SCAN+rVV10 predicts that HfWMo₂Te₈ (space group No. 5) (remark: doubtful: the cell and its end members may not have kept one structure) has an energy of mixing from WMoTe4 and HfMoTe4 in the Cmm2 structure of 21.38 meV/atom.